First-principles data

When Ba2LaBiO6 [C2/m, monoclinic] (under uniaxial strain of -1.5% in the [010] direction) is calculated with hybrid DFT (HSE06), the calculated minimum direct band gap is 3.916 eV, the energy relative to the unstrained structure is 1.638 meV per atom and the uniaxial stress σ (positive in tension) is -2.075 GPa. When unstrained Ba2LaBiO6 (monoclinic double perovskite, C2/m) is measured, the optical gap is 1.77 eV (powder, diffuse reflectance).
When Y4Te3S4 [C2/m, monoclinic] is calculated with HISS, the calculated minimum direct band gap is 2.405 eV.